crystal & symmetry & system & theory & remark & result \\
\hline
ordered In0.4Al0.6P0.6As0.4 & Imm2, no. 44 & - & EV93 & - & hole effective mass m_h* harmonically averaged over directions 0.293 m0 \\
Ir4Co6AgRh intermetallic & Fmm2, no. 42 & - & PET-OMat-S (machine-learned potential) & - & bulk modulus B 169 GPa \\
KClF6 & R-3 & - & r2SCAN & - & hole effective mass m_h* harmonically averaged over directions 4.090 m0 \\
C2 N3 Nb3 V2 & P3m1, no. 156 & Mo replacing Nb (site 1 of 3), 1 in 12 & BEEF-vdW & doubtful: it includes the strain energy of another functional's geometry & ΔE_sub 0.24 eV \\